First-principles data

The etch step (*Ge)3GeF + H(g) → (*Ge)2GeHF + *Ge• (H• breaking the Ge-Ge back bond) on Ge(111), with one F on each top Ge atom (1.25 nm² cell) was studied in r²SCAN+rVV10, where its shift in the cell's outward dipole moment in the adsorbed-product state, referenced to the surface before the step equals 0.17 e Å.
Within r²SCAN+rVV10, the etch step (*NH)SiF(CH3)2 + HF(g) + H2O(g) → *NH2 + H2O(g) + SiF2(CH3)2(g) (HF breaking the last Si-N back bond, with H2O as the proton's relay) on α-cristobalite SiO2(101) with 4.9 single silanols per nm² (1.63 nm² cell) is found to have an outward dipole difference per cell, μ$_{final}$ − μ$_{initial}$, between the surfaces after and before the step, with any gaseous product desorbed of -0.26 e Å.